Calculations on monoclinic C₂N₄O₄Te₃ in C2/c (P = 6 GPa) with HSE06+D3 yield a volume of 14 Å3/atom. Calculations on monoclinic Zn₆S₅Te in C2 with PET-OMat-S+D3(BJ) (machine-learned potential) yield a G_Hill of 31.17 GPa, a Young's modulus (Voigt–Reuss–Hill average) of 81.38 GPa, a Poisson's ratio from the Hill-averaged bulk and shear moduli of 0.305, a longitudinal wave speed cL in a polycrystal of 4.952 km/s, a polycrystalline shear wave velocity of 2.622 km/s and a θD from elastic constants of 317.5 K. With rev-vdW-DF2, we obtain for rhombohedral Pt₂Se₃ in R3̄m a volume of 20 Å3/atom. Calculations on tetragonal Al₃AgCuCo in I4/mmm with PET-OMat-S (machine-learned potential) yield an elastic modulus C44 of 66.39 GPa, a Poisson's ratio from the Hill-averaged bulk and shear moduli of 0.329, a longitudinal wave speed cL in a polycrystal of 5.451 km/s, a polycrystalline shear wave velocity of 2.755 km/s and a θD from elastic constants of 384.0 K. Calculations on orthorhombic Ni₅Ru in Amm2 (+2.4% biaxial strain parallel to (010)) with PBEsol yield a distance from nickel to the furthest atom in its first coordination sphere of 2.598 Å and a strain perpendicular to the (010) plane of -1.803 %. With r²SCAN, we obtain for trigonal SnCaCl₆ in P312 a lowest zone-center optical phonon frequency (negative if imaginary) of 68.66 cm^-1. Calculations on C11b NbSi2 in I4/mmm (+4.5% shear strain between [100] and [001]) with MGGAC yield a density of states N(E) averaged over approximately EF ± 0.2 eV of 0.283 states/eV per atom and a mean Fermi speed of 7.426 10⁵ m/s. With HSE06, we obtain for rhombohedral In₂CdCs₄Cl₁₂ in R3̄m a calculated min. direct gap of 3.210 eV. Calculations on Ni2AgCu5 in C2/m (+1% uniaxial strain along [001]) with PBEsol+DMFT yield a largest local d moment surviving at long times in the paramagnet of 0.223 Bohr magnetons, a maximum equal-time d-shell moment of 1.006 Bohr magnetons and a quasiparticle mass renormalisation of 1.713. Calculations on tetragonal AlRu₁₂Si₃ in P4/mmm (cell parameters taken from Ni₁₂AlSi₃) with HSE12 yield a density of states N(E) averaged over approximately EF ± 0.4 eV of 0.678 states/eV per atom. With r²SCAN, we obtain for tetragonal Al₂CoRh₂ in I4/mmm a density of 7.814 g/cc, a mean nearest-neighbor separation of 2.536 Å, an a-axis lattice constant of 3.136 Å, a unit-cell parameter c of 13.77 Å and an average Rh-site bond length (14 nearest neighbors) of 2.780 Å. Calculations on Al6PAs5 in R3 with HSE06 yield an enthalpy of formation of -0.6 eV atom⁻¹.